First-principles data

cubic CoRuY₂ (Fm-3m); WC; density of states within about 0.2 eV of the Fermi energy 0.568 states/eV per atom; average Fermi velocity 5.384 10⁵ m/s
monoclinic Zn₃MgSSe₃ (010) (Cm), 4.0 Å film; HSE06 hybrid DFT; theoretical lowest direct band-gap energy E_dir 3.900 eV